Simulation summary

1. (110)-oriented Nd₂Ni₂In surface (P4/mbm), top layer a half-occupied layer of In, then Nd: DFT (r2SCAN) surface energy 1.26 J/m2
2. BaZnO2 (P3121), (01-12) surface, ending in O over O and Zn: DFT (r2SCAN) surface energy 0.85 J/m2
3. (010)-oriented BaSb₂B₄O₁₂ surface (C2/c), top layer 2 O, then Ba (out of BaB₂), 2 B (out of BaB₂), 2 O and 2 O: DFT (r2SCAN) surface energy 1.39 J/m2
4. (110)-oriented LaRh surface (Cmcm), top layer La, then Rh: DFT (r2SCAN) surface energy 1.15 J/m2